Calculated properties

Within PBEsol, orthorhombic KNp2Te6 in Immm is found to have a maximum first-shell Np–neighbour separation r_max of 3.143 Å.